Simulation summary

When Sc₃MgRu₂(100) surface (No. 123) (outermost layer a half layer of Sc, subsurface MgRu₂) is calculated with r²SCAN, the mean of the two principal surface stresses (tension positive) is 0.7 N/m.
When Mg₅AgIn₄(105) surface (No. 123) (outermost layer Mg₅AgIn₄, subsurface Mg₅AgIn₄) is calculated with r²SCAN, the mean of the two principal surface stresses (tension positive) is 1.4 N/m.